DFT results

PBEsol run on Cd6STe5 (P3m1) finished: atomic volume = 32.6 A^3/atom
N12 run on copper mercury indium sulfide (CuHg₂InS₄) (Cm, No. 8), -1.2% biaxial strain in the (100) plane finished: atomic volume = 22.8 A^3/atom
v2-sregTM run on Y-Rh-Cu-In compound Y₃Rh₂CuIn₃ (P-62m, No. 189) finished: DOS within ~0.2 eV of E_F = 0.572 states/eV per atom
PBEsol run on Co-Ag-Cu compound Co₂AgCu (R-3m, No. 166), spins parallel finished: DOS within ~0.4 eV of E_F = 1.073 states/eV per atom, spin polarisation near the Fermi level = -70.94 %, maximum spin magnetic moment on a single atom = 1.639 μ_B